{"formula": "HgCd2SeS2(310) surface", "sg": "Cmc21", "xc": "r2SCAN+rVV10", "surface energy [J/m^2]": 0.4}
{"formula": "calcium silver iodide CaAgI3", "sg": "C2/m", "case": "(20-3) facet", "xc": "r2SCAN meta-GGA", "surface energy [J/m^2]": 0.1}
{"formula": "chromium aluminum germanide CrAlGe", "sg": "Fdd2", "case": "(111) facet", "xc": "r2SCAN meta-GGA", "surface energy [J/m^2]": 1.2}
{"formula": "NiNb2O6", "sg": "Pbcn", "case": "(010) surface", "xc": "r2SCAN+U", "surface energy [J/m^2]": 1.1}